Calculations on BaCa₂Ti₃O₉ (Cmmm) with r²SCAN yield a calculated energy band gap of 2.25 eV.
With PBEsol, we obtain for Y₂NClI₂ (P4̄m2) a calculated energy band gap of 0.52 eV.
Calculations on Cs₆OBr₄ (R3̄c) (cell parameters taken from Cs₆OCl₄) with r2SCAN+D4 yield a calculated energy band gap of 2.32 eV.
Calculations on HfSi2O6 (C222) (at 12 GPa) with HSE06@PBE yield a calculated energy band gap of 6.41 eV.
Calculations on Ba₂HfPbO₆ (P4/mmm) (ε_[001] = -2.4%, uniaxial) with HSE06 yield a calculated energy band gap of 1.95 eV.
With PBEsol, we obtain for GeSiO₄ (Cmmm) (biaxially strained by +1% in the (100) plane) a calculated energy band gap of 2.76 eV.
With PBE, we obtain for Hf₂AgIn (P4mm) a calculated energy band gap of 0.00 eV.
With r2SCAN+rVV10, we obtain for lead zirconate titanate 50/50 (Pb₂ZrTiO₆) (P4mm) (P4mm ordered phase, 67% dissimilar pairs) a calculated energy band gap of 2.79 eV.
With PBE0, we obtain for Ga2TiO5 (C2/c) (-0.8% uniaxial strain along [010]) a calculated energy band gap of 4.79 eV.
Calculations on PtCoOSe (R3m) (ε_[112̄0] = -3%, uniaxial) with PBE yield a calculated energy band gap of 0.00 eV.
Calculations on beta-K2SO4-type dibarium silicate (pressurized to 4 GPa) with PBEsol yield a calculated energy band gap of 4.94 eV.
Calculations on a sheet of CuCl with HSE06 yield a calculated energy band gap of 3.31 eV.
With HSE06, we obtain for orthorhombic ytterbium(II) hydride ([100] axis strained by +2%, remaining dimensions unchanged) (remark: 4f levels left out) a calculated energy band gap of 3.98 eV.
Calculations on Ti₆C₅N (P3̄m1) (cell parameters taken from Zr₆C₅N) with PBEsol yield a calculated energy band gap of 0.00 eV.
With r²SCAN, we obtain for Mo₆IrAu (Pm3̄) (biaxially strained by +1% in the (110) plane) a calculated energy band gap of 0.00 eV.
With PBEsol, we obtain for GaAlCO (P63mc) (on the lattice of InAlCO) a calculated energy band gap of 0.29 eV.